Simulation summary

At the PBE+D3(BJ) level, WSSe in P3m1, trigonal (-0.75% strain applied along the [11-20] axis) shows a hole effective mass (harmonic mean over directions) of 0.745 m_e.